formula; case; method; remark; initial-state indium 1s core-electron binding energy minus its mean value in the film without defects [eV]; initial-state chemical shift of the In 1s XPS binding energy from the same atom's defect-free value [eV]
low-density amorphous InGaZnO4 (4.75 g/cm³); "In atom (with a share of the trapped electrons; neighbours O at 2.11, 2.15, 2.20 and 2.24 Å; nearest metal Ga at 2.88 Å; 1.74 Å from the defect) at an O vacancy (charge 0; the missing O was bonded to 2 In and 1 Ga; nearest metals Ga at 1.4 Å, In at 1.7 Å, In at 2.3 Å, Ga at 3.3 Å and Zn at 3.8 Å)"; DFT (r2SCAN); "not checked against measurements; a learned potential made the glass; with the core hole its sign may differ"; 0.17; 0.45